DFT results

When MgScO₄B in No. 26 is calculated with r²SCAN, the density-of-states mass of conduction electrons is 2.8 m0, the electron effective density of states (Nc) at 300 K is 1.2e+20 cm⁻³, the energy separation between the two lowest conduction bands is 0.10 eV, the hole effective mass is 8.4 m0, the hole density-of-states effective mass is 14 m0 and the VB effective density of states at 300 K is 1.3e+21 cm⁻³.

We ran r²SCAN on Sn₂Ni₂NbY in No. 31 and found that its density-of-states mass of conduction electrons is 1.6 m0, its electron effective density of states (Nc) at 300 K is 5.2e+19 cm⁻³, its energy separation between the two lowest conduction bands is 0.00 eV, its hole effective mass is 1.2 m0, its hole density-of-states effective mass is 2.1 m0 and its VB effective density of states at 300 K is 7.7e+19 cm⁻³.

We ran r²SCAN on CaAgP in P4/nmm and found that its density-of-states mass of conduction electrons is 1.2 m0, its electron effective density of states (Nc) at 300 K is 3.4e+19 cm⁻³, its energy separation between the two lowest conduction bands is 0.00 eV, its hole effective mass is 0.30 m0, its hole density-of-states effective mass is 0.66 m0 and its VB effective density of states at 300 K is 1.3e+19 cm⁻³.

When matlockite-type calcium hydride chloride is calculated with r²SCAN, the density-of-states mass of conduction electrons is 0.70 m0, the electron effective density of states (Nc) at 300 K is 1.5e+19 cm⁻³, the energy separation between the two lowest conduction bands is 1.06 eV, the hole effective mass is 5.6 m0, the hole density-of-states effective mass is 8.1 m0 and the VB effective density of states at 300 K is 5.7e+20 cm⁻³.

When FeCu₂GeTe₄ in No. 121 is calculated with r²SCAN+rVV10, the density-of-states mass of conduction electrons is 2.3 m0, the electron effective density of states (Nc) at 300 K is 8.8e+19 cm⁻³, the ΔE to next CB (same spin) is 0.39 eV, the hole effective mass is 0.59 m0, the hole density-of-states effective mass is 0.67 m0 and the VB effective density of states at 300 K is 1.4e+19 cm⁻³.

When Al2TeSeCl2 in Cm is calculated with r²SCAN+rVV10, the density-of-states mass of conduction electrons is 0.88 m0, the electron effective density of states (Nc) at 300 K is 2.1e+19 cm⁻³, the energy separation between the two lowest conduction bands is 0.95 eV, the hole effective mass is 0.61 m0, the hole density-of-states effective mass is 3.2 m0 and the VB effective density of states at 300 K is 1.4e+20 cm⁻³.

When ZrF₄·3H₂O in No. 2 is calculated with r²SCAN+rVV10, the density-of-states mass of conduction electrons is 11 m0, the electron effective density of states (Nc) at 300 K is 9.6e+20 cm⁻³, the energy separation between the two lowest conduction bands is 0.08 eV, the hole effective mass is 36 m0, the hole density-of-states effective mass is 18 m0 and the VB effective density of states at 300 K is 1.9e+21 cm⁻³.

When CaRa₄S₅ in No. 166 is calculated with r²SCAN+rVV10, the density-of-states mass of conduction electrons is 1.1 m0, the electron effective density of states (Nc) at 300 K is 2.9e+19 cm⁻³, the energy separation between the two lowest conduction bands is 0.36 eV, the hole effective mass is 2.7 m0, the hole density-of-states effective mass is 3.1 m0 and the VB effective density of states at 300 K is 1.4e+20 cm⁻³.

We ran r²SCAN+rVV10 on CsYCdSe3 in Cmcm and found that its density-of-states mass of conduction electrons is 0.92 m0, its electron effective density of states (Nc) at 300 K is 2.2e+19 cm⁻³, its energy separation between the two lowest conduction bands is 0.11 eV, its hole effective mass is 0.81 m0, its hole density-of-states effective mass is 1.2 m0 and its VB effective density of states at 300 K is 3.2e+19 cm⁻³.

We ran r²SCAN on Ba2CaBi2CuF14 in C2/c and found that its density-of-states mass of conduction electrons is 19 m0, its electron effective density of states (Nc) at 300 K is 2.1e+21 cm⁻³, its ΔE to next CB (same spin) is 0.00 eV, its absolute energy difference between the majority- and minority-spin conduction band edges is 3.07 eV, its hole density-of-states effective mass is 17 m0 and its VB effective density of states at 300 K is 1.7e+21 cm⁻³.

We ran r²SCAN on Na2CaZn2S4 in C2/m and found that its density-of-states mass of conduction electrons is 0.29 m0, its electron effective density of states (Nc) at 300 K is 4e+18 cm⁻³, its energy separation between the two lowest conduction bands is 0.51 eV, its hole effective mass is 0.96 m0, its hole density-of-states effective mass is 3.2 m0 and its VB effective density of states at 300 K is 1.4e+20 cm⁻³.

We ran r²SCAN on RbPuC₂O₆ in No. 15 and found that its density-of-states mass of conduction electrons is 37 m0, its electron effective density of states (Nc) at 300 K is 5.7e+21 cm⁻³, its ΔE to next CB (same spin) is 0.00 eV, its hole density-of-states effective mass is 34 m0, its VB effective density of states at 300 K is 5.1e+21 cm⁻³ and its energy offset ΔE to the next same-spin valence band is 0.00 eV.

We ran r²SCAN+rVV10 on InNdCaBr₆ in No. 163 and found that its density-of-states mass of conduction electrons is 3.2 m0, its electron effective density of states (Nc) at 300 K is 1.5e+20 cm⁻³, its energy separation between the two lowest conduction bands is 0.00 eV, its hole effective mass is 0.81 m0, its hole density-of-states effective mass is 0.77 m0 and its VB effective density of states at 300 K is 1.7e+19 cm⁻³.

When LaBa₂SbO₆ in No. 12 is calculated with r²SCAN, the density-of-states mass of conduction electrons is 0.65 m0, the electron effective density of states (Nc) at 300 K is 1.3e+19 cm⁻³, the energy separation between the two lowest conduction bands is 1.11 eV, the hole effective mass is 4.8 m0, the hole density-of-states effective mass is 12 m0 and the VB effective density of states at 300 K is 1e+21 cm⁻³.

We ran r²SCAN on barium titanate in No. 12 and found that its density-of-states mass of conduction electrons is 4.6 m0, its electron effective density of states (Nc) at 300 K is 2.4e+20 cm⁻³, its energy separation between the two lowest conduction bands is 0.09 eV, its hole effective mass is 3.4 m0, its hole density-of-states effective mass is 6.1 m0 and its VB effective density of states at 300 K is 3.8e+20 cm⁻³.

We ran r²SCAN+rVV10 on (NH₄)₂Cu(PO₃F)₂·2H₂O in No. 12 and found that its density-of-states mass of conduction electrons is 18 m0, its electron effective density of states (Nc) at 300 K is 2e+21 cm⁻³, its ΔE to next CB (same spin) is 2.66 eV, its hole effective mass is 20 m0, its hole density-of-states effective mass is 14 m0 and its VB effective density of states at 300 K is 1.3e+21 cm⁻³.

We ran r²SCAN+U on CeCoP₂O₈ in No. 12 and found that its density-of-states mass of conduction electrons is 32 m0, its electron effective density of states (Nc) at 300 K is 4.5e+21 cm⁻³, its ΔE to next CB (same spin) is 0.00 eV, its hole effective mass is 9.0 m0, its hole density-of-states effective mass is 9.1 m0 and its VB effective density of states at 300 K is 6.9e+20 cm⁻³.

We ran r²SCAN+U on pyrochlore Mn₂Lu₂O₇ and found that its density-of-states mass of conduction electrons is 1.0 m0, its electron effective density of states (Nc) at 300 K is 2.5e+19 cm⁻³, its ΔE to next CB (same spin) is 0.00 eV, its absolute energy difference between the majority- and minority-spin conduction band edges is 1.22 eV, its hole effective mass is 1.6 m0 and its hole density-of-states effective mass is 4.4 m0.

We ran r²SCAN on VRuSrO₆ in No. 143 and found that its density-of-states mass of conduction electrons is 17 m0, its electron effective density of states (Nc) at 300 K is 1.8e+21 cm⁻³, its ΔE to next CB (same spin) is 0.01 eV, its hole effective mass is 8.1 m0, its hole density-of-states effective mass is 7.1 m0 and its VB effective density of states at 300 K is 4.8e+20 cm⁻³.

When InLi₅Cl₈ in No. 216 is calculated with r²SCAN, the density-of-states mass of conduction electrons is 0.45 m0, the electron effective density of states (Nc) at 300 K is 7.5e+18 cm⁻³, the energy separation between the two lowest conduction bands is 3.37 eV, the hole effective mass is 3.1 m0, the hole density-of-states effective mass is 8.9 m0 and the VB effective density of states at 300 K is 6.6e+20 cm⁻³.

When Sr₆IrC₂N₇ in No. 18 is calculated with r²SCAN, the density-of-states mass of conduction electrons is 12 m0, the electron effective density of states (Nc) at 300 K is 1.1e+21 cm⁻³, the ΔE to next CB (same spin) is 0.00 eV, the hole effective mass is 13 m0, the hole density-of-states effective mass is 14 m0 and the VB effective density of states at 300 K is 1.4e+21 cm⁻³.

We ran r²SCAN on strontium hexafluoroarsenate in No. 122 and found that its density-of-states mass of conduction electrons is 1.1 m0, its electron effective density of states (Nc) at 300 K is 3e+19 cm⁻³, its energy separation between the two lowest conduction bands is 0.50 eV and its energy offset between the first and second valence bands is 0.00 eV.

When OsAcLiH₆ in No. 187 is calculated with r²SCAN, the density-of-states mass of conduction electrons is 1.8 m0, the electron effective density of states (Nc) at 300 K is 6.2e+19 cm⁻³, the energy separation between the two lowest conduction bands is 2.61 eV, the hole effective mass is 2.1 m0, the hole density-of-states effective mass is 4.9 m0 and the VB effective density of states at 300 K is 2.7e+20 cm⁻³.

When Be₃ZnKF₉ in No. 188 is calculated with r²SCAN, the density-of-states mass of conduction electrons is 0.65 m0, the electron effective density of states (Nc) at 300 K is 1.3e+19 cm⁻³, the energy separation between the two lowest conduction bands is 1.25 eV, the hole effective mass is 17 m0, the hole density-of-states effective mass is 26 m0 and the VB effective density of states at 300 K is 3.3e+21 cm⁻³.